## KAgBi2S4 (C2/m), element: Ag
PBEsol, harmonic results
Ag RMS thermal displacement per Cartesian direction at 298 K from PBEsol: 0.262 Å